{"compound": "beta-Ge3N4", "space_group": "P63/m", "lab value": "Ge3N4 (phase not stated): formation enthalpy -65.27 kJ/mol (298 K)", "method": "PBE", "remark": "doubtful: it includes the strain energy of another functional's geometry", "formation energy [eV per atom]": 0.0}
{"compound": "La₂WS₆", "space_group": "R3̄", "system": "under 1.5 GPa pressure", "method": "PBE", "volume [Å³ per atom]": 22}
{"compound": "BiF5", "space_group": "I4/m", "method": "LDA", "computed smallest direct gap [eV]": 2.106}
{"compound": "In₃GaAs₂Sb₂", "space_group": "Cm", "method": "r2SCAN", "formation energy [eV per atom]": -0.3}
{"compound": "PbCdS2", "space_group": "Pmn21", "system": "on the lattice of PbCdSe2", "method": "PBE", "computed smallest direct gap [eV]": 1.384}
{"compound": "Cs₄Ni₃ZnF₁₂", "space_group": "R3̄m", "method": "PBE+U", "net magnetic moment [μB per atom]": 0.3}
{"compound": "Cd3Ta", "space_group": "I4/mmm", "system": "at 8 GPa", "method": "PBE", "lattice constant a [Å]": 4.186, "lattice constant c [Å]": 8.583, "density [g/cm³]": 11.44, "mean distance to the nearest neighbour [Å]": 2.960}
{"compound": "Cs₂Li₂SiO₄", "space_group": "P1̄", "system": "(100) in-plane biaxial strain of -2.4%", "method": "PBE", "energy relative to the unstrained cell [meV/atom]": 5.009, "mean in-plane stress, positive in tension [GPa]": -1.891}
{"compound": "CuIn", "space_group": "Pm-3m", "method": "PBE", "remark": "doubtful", "mean Fermi velocity [10⁵ m/s]": 11.07}
{"compound": "ordered Ge₁.₅Si₁.₅N₄", "space_group": "Imm2", "system": "(001) in-plane biaxial strain of +3%, no out-of-plane cell relaxation", "method": "PBE+D3", "hole mass (harmonic mean over directions) [m_e]": 0.734}
{"compound": "NiCu2Zn", "space_group": "P4/mmm", "method": "MACE-MPA-0 (machine-learned potential)", "formation energy [eV per atom]": -0.1}
{"compound": "Sc₂GeHfO₇", "space_group": "Cm", "system": "(001) in-plane biaxial strain of -1%", "method": "r2SCAN", "volume [Å³ per atom]": 13}
{"compound": "Ga₂AlP₂As", "space_group": "P3m1", "system": "[11̄00] axis strained uniaxially by -1%", "method": "GFN1-xTB (tight binding)", "volume [Å³ per atom]": 22}
{"compound": "TlIn₂", "space_group": "P6/mmm", "system": "at the lattice parameters of TlBi₂", "method": "MACE-MPA-0 (machine-learned potential)", "remark": "without LO-TO splitting", "highest zone-center phonon frequency [cm⁻¹]": 68}
{"compound": "ordered Ge₀.₅Sn₀.₅O₂", "space_group": "P2₁/c", "system": "(001) in-plane biaxial strain of +1.6%", "method": "PET-MAD-S 1.6 (machine-learned potential)", "energy relative to the unstrained cell [meV/atom]": 5.818, "mean in-plane stress, positive in tension [GPa]": 5.296}
{"compound": "YCd₃", "space_group": "Fm3̄m", "system": "under 2 GPa pressure", "method": "r2SCAN", "remark": "without LO-TO splitting", "highest zone-center phonon frequency [cm⁻¹]": 167}
{"compound": "ordered Hf₀.₅Ti₀.₅Si", "space_group": "P2₁/m", "system": "(001) in-plane biaxial strain of +1.6%", "method": "PBEsol", "computed band gap [eV]": 0.0}
{"compound": "InGaSb2", "space_group": "P3m1", "method": "PET-OMat-S (machine-learned potential)", "elastic constant C44 [GPa]": 17.79, "Poisson's ratio (Hill average)": 0.272, "Vickers hardness (empirical estimate) [GPa]": 3.156, "longitudinal speed of sound in a polycrystal [km/s]": 3.539, "transverse speed of sound in a polycrystal [km/s]": 1.981, "elastic Debye temperature [K]": 203.9}
{"compound": "ZrSSe", "system": "nanosheet, in-plane εxx = εyy = -1.5%", "method": "r2SCAN", "mean distance to the nearest neighbour [Å]": 2.600, "height between the outermost atoms [Å]": 3.044, "shortest distance from Zr to its first shell of neighbours [Å]": 2.555, "longest distance from Zr to its first shell of neighbours [Å]": 2.689}
{"compound": "AuScSe₂", "space_group": "P3m1", "method": "PBEsol", "density [g/cm³]": 6.756, "mean distance to the nearest neighbour [Å]": 2.590, "lattice constant a [Å]": 4.276, "lattice constant c [Å]": 6.207, "mean distance from the Sc site to its 4 nearest neighbours [Å]": 2.624}
{"compound": "ordered PbS₀.₈Se₀.₂", "space_group": "I4/mmm", "method": "HSE06", "computed smallest direct gap [eV]": 0.505}
{"compound": "TiSO₅", "space_group": "Pnma", "system": "[100], [001] shear strain component = +3%", "method": "r²SCAN+D3(BJ)", "computed smallest direct gap [eV]": 2.513}
{"compound": "KNa₂CuO₂", "space_group": "I4mm", "method": "PBE+D3(BJ)", "volume [Å³ per atom]": 17}
{"compound": "Si₄Ge₂CSn", "space_group": "P3m1", "system": "P3m1 ordered phase, 27% dissimilar pairs", "method": "PBEsol", "formation energy [eV per atom]": 0.3}